DFT results

1. HfSn2S4Se2 (space group C2/m, No. 12), isolated sheet, 3L: HSE06+D3(BJ) calculated band gap E_g 1.26 eV
2. Ba6HfZr3O14 (space group Amm2, No. 38): HSE06 calculated band gap E_g 4.76 eV
3. MgPt5Pd2 (space group I4/mmm, No. 139): HSE06 calculated band gap E_g 0.00 eV
4. Y2FeAl6 (space group Fm-3m, No. 225): WC calculated band gap E_g 0.00 eV
5. (100)-oriented Mg3Pt7 surface (space group C2/m, No. 12), 13.9 Å thin film: PBEsol calculated band gap E_g 0.00 eV
6. strontium tungstate (SrWO4), (010) slab, ~12 Å thick, indexed on the ordered crystal's axes, outermost O replaced by S: HSE06 calculated band gap E_g 2.90 eV
7. (001)-oriented Ba3SnCl2 surface (space group Immm, No. 71), 13.7 Å thin film: HSE03 calculated band gap E_g 0.40 eV
8. (110)-oriented Ti3Fe4Ga surface (space group P4/mmm, No. 123), 4.1 Å thin film: PBEsol+SOC (remark: doubtful) calculated band gap E_g 0.00 eV